Calculated properties

amorphous Ga-Zn oxide (Ga:Zn = 2:1), Zn atom (bonded to 4 O; 2.70 Å from the defect) at an O vacancy holding two H (charge +2; as one H on metal and a hydroxyl; the missing O was bonded to 2 Ga and 1 Zn; nearest metals Zn at 1.7 Å, Ga at 1.8 Å, Ga at 3.1 Å, Ga at 3.3 Å and Ga at 3.3 Å); LAK on r²SCAN geometries (remark: such values missed their lab check; a learned potential made the glass; includes a lasting rearrangement of the glass; the sign means little, as η is near 1); ⁶⁷Zn quadrupolar coupling constant C_Q: 27.9 MHz
scandium interstitial in amorphous La2O3, total charge +3, sample mean over the set of cells; DD-PBE0 on r²SCAN geometries (remark: not checked against measurements; a learned potential made the glass; a saddle is unconfirmed; a lower path may be missing; the glass settles at the lowest site, which raises the barrier); diffusion barrier for 10 Å of travel starting at the global-minimum site: 8.53 eV
amorphous InGaO_x (In/Ga = 1/2), O atom (bonded to 1 In and 2 Ga at 1.83 to 2.08 Å), defect-free quenched configuration #4; HSE06 on r²SCAN geometries (remark: such values missed their lab check; a learned potential made the glass); ¹⁷O QCC (C_Q): 5.93 MHz
C adatom sitting over a second-layer C, with a dangling bond and three Si back-bonds, near the nitrided SiO2 interface on polar 4H-SiC faces, 0.5 Å into the amorphous SiO2 from interface 1, the Si face, (0001), of 4H-SiC against nitrided SiO2, total charge 0, reaction: C-H → bare C + H in a nearby bond; r²SCAN (remark: one path at one site in one model; more than one step, with one saddle converged; a lower spin state wasn't relaxed; the same calculation in HSE06 missed its lab check); activation energy of the forward reaction: 5.02 eV
C (Fd-3m), Na on C's site, charge -2, spin 1/2, about C3v symmetry, nucleus: Na with 12 C at 1.86 to 2.57 Å, part of the defect, 1.86 Å from the atom with the most spin; DD-PBE0 on HSE06 geometries; sodium-23 electric quadrupole coupling constant eQV_zz/h: 9.67 MHz; spin-up minus spin-down electron count in the atom's Voronoi cell: 0.052 electrons
the product complex of the gas-phase ligand exchange InCl3 + BBr3 → InBrCl2 + BBr2Cl, singlet; ωB97X-D3(BJ); B–Cl distance (bond formed in the reaction): 1.71 angstrom; Mayer bond order (MBO) of the B–Cl bond created during the reaction: 1.42
Ru(cyclo[CCHCHCHCH]) on RuAl(110) (Ru/Al-terminated); rev-vdW-DF2 (remark: this method missed its lab check; an adsorbate's ring lies on the surface, and has nearly left its metal); formation energy relative to Ru(s), CH4(g) and H2(g): 5.47 eV
amorphous InZnO_x (In/Zn = 2/1), O atom (bonded to 3 In and 1 Zn; 3.33 Å from the defect) at an O vacancy holding one H (charge +1; as H on metal; the missing O was bonded to 3 In; nearest metals In at 2.1 Å, In at 2.2 Å, In at 2.5 Å, Zn at 3.1 Å and Zn at 3.1 Å); LAK on r²SCAN geometries (remark: such values missed their lab check; a learned potential made the glass); ¹⁷O QCC (C_Q): 2.93 MHz
first saddle point along the reaction coordinate for Si–Ge cleavage by NH2O⁻ in water (SiGe modeled as a SiH(GeH3)(OH)-GeH3 cluster), 3 further explicit waters, etchant at 1 mol/L, associative path; at this point: Si-O forms and H transfer; B3LYP-D4/C-PCM; Si-Ge bond distance (bond to the leaving group): 2.395 angstrom; imaginary frequency magnitude: 118 cm-1; length of the partially formed Si-O bond: 2.373 angstrom; angle between the incoming and leaving groups at the reaction center: 82 degrees
amorphous InZnO_x (In/Zn = 1/2), Zn atom (bonded to 4 O; 3.80 Å from the defect) (the higher in shift of 2 such) at an O vacancy holding one H (charge +1; as H on metal; the missing O was bonded to 2 In and 2 Zn; nearest metals Zn at 1.9 Å, In at 2.0 Å, Zn at 2.3 Å, In at 2.4 Å and Zn at 3.3 Å); r²SCAN (remark: not checked against measurements; a learned potential made the glass; without the cell's charged background, about 0.2 eV higher per unit of positive charge; with the core hole its sign may differ); initial-state Zn 1s core-level shift (CLS) from the mean Zn binding energy in the defect-free film: -0.07 eV; defect-induced initial-state shift in the Zn 1s binding energy of the same atom: -0.11 eV
amorphous GaZnO_x (Ga/Zn = 1/1), Zn atom (bonded to 4 O; 3.82 Å from the defect) at an O vacancy with one H 4.0 Å away (charge -1; as H on metal; the missing O was bonded to 2 Ga and 2 Zn; the metals nearest to the vacant site are Ga at 1.3 Å, Zn at 1.8 Å, Zn at 2.1 Å, Zn at 3.2 Å and Zn at 3.4 Å); LAK on r²SCAN geometries (remark: such values missed their lab check; a learned potential made the glass; metals trap two of the electrons; the sign means little, as η is near 1); ⁶⁷Zn quadrupolar coupling constant C_Q: 11.4 MHz
the gas-phase oxidative addition Rh(C2H4)2(acac) + CH3CH2I → Rh(C2H4)2(C2H5)(acac)I, acac: acetylacetonate; ωB97M-V//ωB97X-D3(BJ) (remark: this method missed its lab check on activation energies; backside and radical paths weren't searched); activation enthalpy at 298 K relative to the separated reactants on the singlet surface: 144.1 kJ mol⁻¹
wurtzite AlN (P63mc), Hf on Al's site, charge -1, spin 1, about Cs symmetry, nucleus: Al with 4 N at 1.81 to 1.90 Å, 3.24 Å from the atom with the most spin, mean of 2 alike; HSE06 (remark: the ground state is unsure; the isotropic part lacks core polarization); isotropic hyperfine parameter a for ²⁷Al: 38.1 MHz; ²⁷Al anisotropic hyperfine constant b (A∥ = a + 2b): 1.64 MHz
hydroxylated monoclinic ZrO2(-111), with 4.5 bridging OH per nm², Cl atom (bonded to Zr of the surface; accepting 2 H bonds from O) of reacted SOCl2 (split into OS (on O and Zr), HCl (with H from the slab, on Zr) and Cl (on Zr)), coverage 0.75 per nm²; r²SCAN on r²SCAN+rVV10 geometries (remark: other products may be lower); Cl Bader charge (ground state): -0.73 e; Cl Bader charge (core-hole state, incl. hole charge): 0.02 e; gain in QTAIM electron population of the adsorbate due to the core hole (exaggerates the charge transfer): 0.23
Pt(111)/Pca2_1-Hf0.5Zr0.5O2(111)/Pt(111) junction in short circuit, 6 cation planes thick, ordered alloy, fcc Pt strained to fit the film, abrupt single-domain model, polarization counted from cubic fluorite, with Y in place of all the outermost cations and 1/2 O removed for each outermost cation at its top interface, polarized toward the top interface; HSE06 band edges on the r²SCAN+rVV10 line-up (remark: this method missed its lab check; an electrode reconstructed); electron barrier height for polarization directed away from the interface: 2.78 eV; n-type Schottky barrier with polarisation pointing towards the interface: 3.13 eV; hole barrier height for polarization directed away from the interface: 2.90 eV; hole barrier Φh at the interface with positive bound polarization charge: 2.56 eV
α-quartz SiO2(10-10) with 7.6 vicinal silanols per nm², after adsorbing 0.8 HF per nm², reaction HF(g) → HF(surface, split or whole), A = 1.31 nm² per surface cell; RPBE//r²SCAN+rVV10 (remark: not checked against measurements); mean energy of reaction for building up this coverage from zero: -0.47 eV
gaseous SnH3(NH2), name: amidotrihydridotin; binary-encounter-Bethe (BEB) theory on G0W0 levels//ωB97X-D3(BJ) (remark: not checked against measurements); position of the maximum in the electron ionisation cross-section: 64 eV
silicon dangling bond with two Si neighbors and one O neighbor, near the interface between Si(001) and HfO2, 0.4 Å into the Si from interface 1, the upper (001) face of Si against HfO2, total charge 0, reaction: Si-H + NH3 → Si-NH2 + H2; r²SCAN (remark: one path at one site in one model; not checked against measurements); activation energy of the forward reaction: 1.48 eV
rutile stannic oxide, substitutional magnesium on the tin site, -1 charge state with 1 unpaired e⁻; PBEsol (partly with r²SCAN force constants) + T-matrix (remark: not checked against measurements; the defect's scattering is probably a little low; a charged defect's resonance can depend on the cell's size; leaves out scattering by the defect's spin or reorientation; the change in the bonds probably reaches beyond the atoms calculated; sensitive to a small gap between the defect's levels); lowest resonance frequency in phonon scattering from the phase shifts, including broad resonances: 2.7 THz
tetragonal (P42/nmc) ZrO2 with Al on 12.5% of the cation sites and compensating vacancies on 3.12% of the O sites, clamped to the polar phase's (111) plane at -2% biaxial strain, in its own lowest orientation, one quasi-random Zr28Al4O62 cell; r²SCAN+rVV10 (remark: not checked against measurements; the tetragonal cell is distorted, and is tetragonal only on average); direction-averaged optical permittivity: 4.82
polar Pca2_1 Hf0.5Zr0.5O2(001) slab between the (110) faces of two molybdenum electrodes shorted together, 8 cation planes, ordered alloy film, bcc Mo strained in-plane to the film, monodomain with abrupt interfaces, P from cubic fluorite, top electrode's first atomic layer swapped entirely for Ta, down-polarized (away from the top interface); RPBE on r²SCAN+rVV10 geometries (remark: the same calculation in HSE06 missed its lab check); electron barrier height for polarization directed away from the interface: 1.14 eV; n-type Schottky barrier with polarisation pointing towards the interface: 1.33 eV; hole barrier height for polarization directed away from the interface: 3.02 eV; hole barrier Φh at the interface with positive bound polarization charge: 2.83 eV
O/InP(110) with 4.1 O atoms nm⁻² adsorbed on the originally clean surface, reaction 1/2 O2(g) → O(surface), A = 1.47 nm² per surface cell; rev-vdW-DF2//r²SCAN+rVV10 (remark: r2SCAN+rVV10 missed its lab check on metals; a rebuilt layer, which a real surface needn't reach); mean energy of reaction for building up this coverage from zero: -2.97 eV; mean reaction energy between 2.0 nm⁻² and this coverage: -3.15 eV
O vacancy with added N near the amorphous Al2O3/amorphous InGaZn4O7 interface, 1.0 Å deep in a-InGaZn4O7, measured from interface 1; r²SCAN (remark: one site in one model; a metastable level in HSE06; the glass itself may hold the carrier; a nearby site is lower; a lower state of another sort isn't counted; includes a wider rearrangement of the stack; an unsure charge correction; the same calculation in HSE06 missed its lab check); Et − Ev (+5/+4), a-InGaZn4O7: 0.45 eV
Ge(100)-(2×1), with one SH and one H on each dimer, and every SH on the same side of the row, band of the antisymmetric deformation of CH3 bonded to N (12 modes per cell) at the reacting site after the step S-H* + Hf(NMe2)4 → S-Hf(NMe2)3* + HNMe2, 1.3 nm² cell; r²SCAN+rVV10 (remark: not checked against measurements; the product may have lower forms); absolute IR intensity A per cell (E-field perpendicular to the surface): 23 km/mol
Si dangling bond (backed by three O) with Al in place of the Si near the interface of SiO2 on Si0.75Ge0.25(001) strained to Si, 3.6 Å deep in a-SiO2, measured from interface 2; HSE06 (remark: one site in one model; shallow levels aren't counted); stable charge state across the Si0.75Ge0.25 band gap: 0.00 e
an adlayer of Cp on Ir(100), 1.19 nm² cell; rev-vdW-DF2; work function at a coverage of 3.4 per nm²: 3.69 eV; q_Bader per adsorbate (average, 3.4 nm⁻²): -0.33 e
breaking of the Sn-O bond in a cluster model of SnO2, Sn(OH)3-OSn(OH)3, on reaction with HF in the aqueous phase, with 6 extra explicit water molecules and 1 M etchant, route where the new group first attaches to the metal; ωB97M-V/SMD//B3LYP-D4 (remark: this method missed its lab check; includes the metal's uptake of water; the metal may hold too few waters; forms with a further bridge, which can be much lower, were left out); relative Gibbs energy of the pre-reactive complex (25 °C, separated reactants as zero): -117.9 kJ mol⁻¹; free energy of activation from the separated reactants to the first transition state at 25 °C (Sn–F bond formation with 2 hydrogen transfers): -76.5 kJ mol⁻¹; ΔG of the first intermediate (bond unbroken, new non-aqua ligand on the metal) vs. separated reactants at 25 °C: -145.7 kJ mol⁻¹; ΔG of the second intermediate vs. separated reactants (bond intact, new ligand other than H2O on the metal, 25 °C): -92.6 kJ mol⁻¹; Gibbs free energy of the product complex relative to the separated reactants at 25 °C: -120.8 kJ mol⁻¹
Pd(C10H12N2O8)²⁻ (aq), square planar, singlet, ligand bound by 2 amine N and 2 carboxyl O; ligand, in any protonation state: ethylenediaminetetraacetate; B3LYP-D4/C-PCM with no outer waters; largest harmonic wavenumber: 3169 cm-1
the reaction PtF6* + Si* → PtF5* + SiF* on Pt(111); harmonic transition-state theory on r²SCAN+rVV10//rev-vdW-DF2 (remark: the same calculation in rev-vdW-DF2 missed its lab check on barriers; the saddle is only one stage's, and another may be higher; a lower minimum lies just before the saddle; DFT didn't follow the whole path); log10 of the site-normalized forward rate constant in s⁻¹ at unit coverages, 200 °C: 12.4; log10 of the site-normalized forward rate constant in s⁻¹ at unit coverages, 300 °C: 12.4; log10 of the site-normalized forward rate constant in s⁻¹ at unit coverages, 400 °C: 12.4
aqueous conversion of [Hg(C2O4)(OH)(H2O)]⁻ (seesaw, singlet, ligand bound by 2 carboxyl O) to [Hg(C2O4)(OH)(H2O)2]⁻ (trigonal bipyramidal, singlet, ligand bound by 2 carboxyl O), balanced by liquid water; ligand, in any protonation state: oxalate; ωB97M-V/SMD//B3LYP-D4 with 12 explicit outer waters and a learned potential's vibrations (remark: not checked against measurements; unsure by about 10 kJ/mol); standard free energy change ΔG° at 25 °C: 14.0 kJ mol⁻¹
gaseous IrMeF2, name: difluoro(methyl)iridium; binary-encounter-Bethe (BEB) theory on G0W0 levels//ωB97X-D3(BJ) (remark: not checked against measurements); total EI cross section (10 eV): 0.0333 Å²; total EI cross section (12 eV): 0.455 Å²; total EI cross section (15 eV): 1.35 Å²; total EI cross section (20 eV): 3.71 Å²; total EI cross section (30 eV): 7.24 Å²; total EI cross section (50 eV): 10.4 Å²
initially bare β-Si3N4(10-10), after adsorbing 2.3 HBr per nm², 1.32 nm² cell; r²SCAN+rVV10 (remark: a rebuilt layer, which a real surface needn't reach); average Bader charge on added H atoms coordinated to 1 N: 0.44 e; r(H-N), average bond length for added H atoms bonded to 1 N: 1.016 angstrom